{"formula": "AuAsO2", "sg": "P21/m", "case": "-0.8% biaxial strain in the (001) plane", "xc": "HSE06", "calculated Eg^dir [eV]": 2.762}
{"formula": "orthorhombic Nb₄W₃Al", "sg": "Pmmm, #47", "xc": "PBEsol", "elastic Debye temperature θD [K]": 316.6}
{"formula": "hexagonal Zr₃PtPd₂Al₃", "sg": "P6̄2m, #189", "xc": "PBEsol", "C33 [GPa]": 170.7, "C44 [GPa]": 75.61, "Voigt-Reuss-Hill Poisson ratio ν_VRH": 0.378, "longitudinal acoustic velocity (polycrystalline average) [km s⁻¹]": 5.049, "polycrystalline transverse sound velocity [km s⁻¹]": 2.239, "elastic Debye temperature θD [K]": 290.2}
{"formula": "tetragonal Ti₂Mo₂C₃", "sg": "I4/mmm, #139", "xc": "HSE06", "remark": "doubtful: it includes the strain energy of another functional's geometry", "formation energy from the elements [eV atom⁻¹]": -0.44}
{"formula": "monoclinic ordered Mg₀.₇₅Zn₀.₂₅Se₀.₂₅Te₀.₇₅", "sg": "Cm, #8", "case": "-1.5% biaxial strain in the (100) plane", "xc": "HSE06", "atomic volume [Å^3/atom]": 30.1}
{"formula": "Ti2Cr", "sg": "Cmcm", "case": "+2.4% uniaxial strain along [010], other dimensions held", "xc": "MN15-L", "N(E) within ~0.2 eV of EF [states/eV per atom]": 1.350}
{"formula": "tetragonal BaMgSb", "sg": "I4/mmm, #139", "xc": "r²SCAN", "mass density [g/cm3]": 4.760, "mean nearest-neighbour (NN) spacing [Å]": 3.252, "a [Å]": 4.734, "c-axis lattice parameter [Å]": 17.64, "average nearest-neighbor distance at the 9-coordinate Ba site [Å]": 3.642}
{"formula": "MoP", "sg": "P-6m2", "case": "+1% biaxial strain in the (0001) plane", "xc": "LDA", "N(E) within ~0.2 eV of EF [states/eV per atom]": 0.436, "mean carrier speed at the Fermi energy [10⁵ m/s]": 5.703}
{"formula": "B2 AuMg", "xc": "r²SCAN+SOC", "N(E) within ~0.2 eV of EF [states/eV per atom]": 0.273, "mean carrier speed at the Fermi energy [10⁵ m/s]": 13.50}
{"formula": "rhombohedral Na₃Ag₃Sb₂", "sg": "R3̄m, #166", "case": "+2% uniaxial strain along [0001]", "xc": "HSE06", "calculated energy gap [eV]": 0.80}
{"formula": "trigonal Rb₂LiIrBr₆", "sg": "P3̄m1, #164", "xc": "PBEsol", "remark": "doubtful", "direction-averaged hole mass mh (harmonic mean) [mₑ]": 1.977}
{"formula": "orthorhombic ordered Ga₀.₅Al₀.₅As₀.₇₅P₀.₂₅", "sg": "Fmm2, #42", "xc": "r²SCAN", "mass density [g/cm3]": 4.202, "mean nearest-neighbour (NN) spacing [Å]": 2.407, "a [Å]": 7.951, "b [Å]": 7.952, "c-axis lattice parameter [Å]": 11.23, "average nearest-neighbor distance at the 4-coordinate P site [Å]": 2.382}
{"formula": "hexagonal YNiBi", "sg": "P6₃/mmc, #194", "xc": "LDA", "shear modulus (VRH average) [GPa]": 26.34, "Young's modulus E in the Hill approximation [GPa]": 72.48, "C11 [GPa]": 162.1, "C12 [GPa]": 137.3, "C13 [GPa]": 66.38, "C33 [GPa]": 95.84}
{"formula": "rhombohedral Ca₂PtRh₃", "sg": "R3̄m, #166", "xc": "PBEsol", "remark": "without LO-TO splitting", "highest optical phonon frequency at Γ [cm-1]": 263}
{"formula": "orthorhombic VMoNbC₃", "sg": "Imm2, #44", "xc": "r²SCAN", "formation energy from the elements [eV atom⁻¹]": -0.38}
{"formula": "rhombohedral ordered Ga₀.₄Al₀.₆As", "sg": "R3m, #160", "xc": "PBEsol", "atomic volume [Å^3/atom]": 22.8}
{"formula": "orthorhombic IrBiS", "sg": "Pca2₁, #29", "case": "on the lattice of IrSbS", "xc": "PBEsol", "calculated Eg^dir [eV]": 0.888}
{"formula": "zinc-blende GaSb", "sg": "F-43m", "xc": "PBEsol", "formation energy from the elements [eV atom⁻¹]": -0.12, "measured": "formation enthalpy = -41.8 kJ/mol (298 K)"}
{"formula": "Mg5NiO6", "sg": "C2/m", "xc": "r²SCAN", "remark": "without LO-TO splitting", "highest optical phonon frequency at Γ [cm-1]": 577}
{"formula": "ZnSc2GeN4", "sg": "Pm", "xc": "PET-MAD-S 1.6 (machine-learned potential)", "bulk elastic modulus [GPa]": 139}
{"formula": "tetragonal TiGeO₄", "sg": "I4₁/a, #88", "xc": "PET-OMat-S+D3(BJ) (machine-learned potential)", "atomic volume [Å^3/atom]": 9.6}
{"formula": "tetragonal AgAl₃As₂Te₂", "sg": "P4̄m2, #115", "xc": "PBEsol", "lowest ω_opt(Γ) (< 0 if imaginary) [cm-1]": 31.49}
{"formula": "cubic Hf₂NbPt", "sg": "Fm3̄m, #225", "xc": "PBEsol", "formation energy from the elements [eV atom⁻¹]": -0.50}
{"formula": "tetragonal HfCo₂Cu", "sg": "P4/mmm, #123", "case": "on the lattice of HfRh2Cu", "xc": "r²SCAN", "net magnetic moment μ [μ_B/atom]": 0.23}
{"formula": "trigonal Bi₂STeCl₂", "sg": "P3m1, #156", "xc": "r²SCAN+D3(BJ)", "atomic volume [Å^3/atom]": 30.6}
{"formula": "tetragonal BaZnIn₃", "sg": "I4mm, #107", "xc": "MS-PBEl", "atomic volume [Å^3/atom]": 27.6}
{"formula": "tetragonal ordered CdS₀.₅Se₀.₅", "sg": "I4₁/amd, #141", "case": "at 2 GPa", "xc": "HSE03", "calculated Eg^dir [eV]": 1.373}
{"formula": "scheelite strontium tungsten oxide", "xc": "LDA", "formation energy from the elements [eV atom⁻¹]": -3.00, "measured": "formation enthalpy = -398.3 kcal/mol (298 K)"}
{"formula": "NiGaAl", "sg": "F-43m", "xc": "PBEsol", "remark": "without LO-TO splitting", "highest optical phonon frequency at Γ [cm-1]": 290}
{"formula": "Mg3Nb2O8", "sg": "C2/m", "case": "-1.5% uniaxial strain along [001]", "xc": "HISS", "lowest ω_opt(Γ) (< 0 if imaginary) [cm-1]": 128.1}
{"formula": "monoclinic magnesium indate", "sg": "P2₁/m, #11", "xc": "r²SCAN", "average high-frequency dielectric constant": 3.806, "long-wavelength refractive index n∞ averaged over polarisation directions": 1.951}
{"formula": "tetragonal CaIr₂SiSn", "sg": "I4mm, #107", "xc": "vdW-DF-cx", "atomic volume [Å^3/atom]": 18.9}